DFT results

Ti5Co6Cu in Immm, (001) facet, d_slab = 18.1 Å by vdW-DF-cx (remark: doubtful: it includes the strain energy of another functional's geometry) => surface energy γ 2.7 J/m^2
Cu2GeS2Te in Imm2 by PET-OMat-S (machine-learned potential) => E_f -0.2 eV/atom